Calculated properties

CHgNb2 [P63/mmc] (treated as non-magnetic) was studied in r2SCAN, where its volume equals 15.7 Å³ per atom.

Within r2SCAN+rVV10, Sc2O(OH)2Br2·H2O [P-1] is found to have a volume of 13.7 Å³ per atom.